First-principles data

formula	space group	system	theory	density of states within about 0.2 eV of the Fermi level [states/eV per atom]
Ni3Sn4 (001)	C2/m, #12	9.9 Å thick layer	LDA	0.549